Simulation summary

| crystal | symmetry | system | method | remark | result |
|---|---|---|---|---|---|
| rhombohedral CdAlSbTe | R3m | Si_Al defect | HSE06 hybrid DFT | - | (+/0) CTL above the VBM 1.57 eV; (+/0) CTL below the CBM 0.21 eV; (0/-) CTL above the VBM 1.67 eV; (0/-) CTL below the CBM 0.11 eV |
| tetragonal CuBS₂ | I4̄2d | B_S defect | DD-RSH-CAM | further charges may be stable | (0/-) CTL above the VBM 1.33 eV; (0/-) CTL below the CBM 1.79 eV; (-/3-) CTL above the VBM 2.76 eV; (-/3-) CTL below the CBM 0.36 eV |
| orthorhombic HoCuS₂ | Pnma | Hᵢ defect | DD-RSH-CAM | 4f levels left out | (+/-) CTL above the VBM 1.94 eV; (+/-) CTL below the CBM 1.09 eV |
| orthorhombic Y₄InS₂ | Cmcm | (001) slab, terminated by a half layer of YIn, with Y beneath | r2SCAN+rVV10 | - | workfunction 3.5 eV |
| orthorhombic Ca₂ZrO₄ | Pbam | Al_Zr defect | r2SCAN with HSE06 band edges | - | (0/-) CTL above the VBM 1.30 eV; (0/-) CTL below the CBM 4.16 eV |
| rhombohedral ordered Ga₁.₅Al₀.₅O₃ | R3̄ | Al_Ga defect, growth environment most conducive to this defect, lattice site 6c (0, 0, 0.07) | r2SCAN with HSE06 band edges | Its formation energy is below zero at every Fermi level, so either the crystal takes up this defect in bulk, or a competing phase that would limit it isn't listed | energy of formation for net charge 0 with the electron chemical potential at the VBM -0.16 eV |
| trigonal EuMn₂O₈ | P3̄m1 | - | r2SCAN+rVV10 | - | net magnetic moment μ 0.6 μB/atom |
| TlBi2Cl7 | P-1 | (10-1) surface, ending in Cl over Cl and 3 Cl, from the bulk band edges | HSE06 hybrid DFT | - | electron affinity (EA) 3.8 eV |
| rock-salt MgSe | Fm3̄m | F_Se defect, at the defect's most favorable μ limit | r2SCAN with HSE06 band edges | - | energy of formation for net charge +1 with the electron chemical potential at the VBM -0.91 eV; energy of formation for net charge 0 with the electron chemical potential at the VBM 1.73 eV; energy of formation for net charge -1 with the electron chemical potential at the VBM 4.98 eV |
| tetragonal ordered BeGe₀.₅Si₀.₅N₂ | I4̄ | (110) slab, BeGeN₂-terminated, with BeSiN₂ beneath, from the bulk band edges | r2SCAN meta-GGA | - | ionisation energy 6.7 eV |
| Ag2MgInF7 | Imma | (013) surface, ending in 3 F over Ag3In, from the bulk band edges | r2SCAN meta-GGA | - | ionisation energy 6.4 eV |
| vysotskite (PdS) | P42/m | Pd migration by the interstitial mechanism, charge: 2, path: the easiest | HSE06 on a learned potential's paths | - | migration energy ΔEm 0.70 eV |
| AgCu2PSe4 | I-42m | Mg on Cu's site, in the growth that favours it most | r2SCAN with HSE06 band edges | further charges may be stable | E_form (EF at midgap) 1.09 eV |
| titanite-type CaGe2O5 | C2/c | (10-1) surface, ending in half a plane of GeO2 over O, from the bulk band edges | r2SCAN meta-GGA | - | electron affinity (EA) 3.6 eV |
| HfO2 | Pca21 | Al on Hf's site next to Si on Hf's site | r2SCAN meta-GGA | the host may rearrange around Al_Hf–Si_Hf(+2); the host may rearrange around Al_Hf(+1) | binding energy of the complex for Al_Hf⁺ + Si_Hf⁺ ⇌ (Al_Hf-Si_Hf)²⁺ (positive means attraction) 0.82 eV |
| trigonal AgTi₃S₆ | P3̄1c | (0001) slab, terminated by a half layer of Ag, with 3 S beneath | r2SCAN meta-GGA | - | γ_surf 0.3 J/m² |
| orthorhombic La₂NBr₂F | Ibam | O_F defect | r2SCAN with HSE06 band edges | further charges may be stable | (0/-) CTL above the VBM 0.81 eV; (0/-) CTL below the CBM 2.96 eV |
| monoclinic Ba₂ZnSbP | P2₁/m | (100) slab, P-terminated, with Ba beneath, from the bulk band edges | r2SCAN+rVV10 | - | ionisation energy 3.0 eV |
| cubic SnS₂ | Fd3̄m | Sn_S defect, at the defect's most favorable μ limit | r2SCAN with HSE06 band edges | further charges may be stable | energy of formation for net charge +4 with the electron chemical potential at the VBM -3.62 eV; energy of formation for net charge +3 with the electron chemical potential at the VBM -2.33 eV; energy of formation for net charge +2 with the electron chemical potential at the VBM -1.07 eV; energy of formation for net charge +1 with the electron chemical potential at the VBM 0.65 eV; energy of formation for net charge 0 with the electron chemical potential at the VBM 2.37 eV; energy of formation for net charge -1 with the electron chemical potential at the VBM 4.47 eV |
| monoclinic Na₃BS₃ | C2/c | (001) slab, terminated by a half layer of Na, with BS₃ beneath | r2SCAN meta-GGA | - | computed Eg,surf 2.81 eV |
| X2-Y2SiO5 | C2/c | Zr on Y's site, site 8f at 0.14 0.12 0.84 | r2SCAN with HSE06 band edges | - | unpaired electron number in the q = +1 state 0.00; unpaired electron number in the q = 0 state 1; unpaired electron number in the q = -1 state 2 |
| rhombohedral Na₃VO₃S | R3c | neutral Va_S defect, S-rich | r2SCAN meta-GGA | - | energy of formation 3.7 eV |
| monoclinic C₆H₈Cl₂CuN₂ | C2/m | (201̄) slab, Cl-terminated, with 2 H beneath, from the bulk band edges | HSE06 hybrid DFT | - | ionisation energy 8.1 eV |
| NaLaTiO4 | P4/nmm | (102) surface, ending in Na over O, from the bulk band edges | r2SCAN meta-GGA | - | electron affinity (EA) 2.4 eV |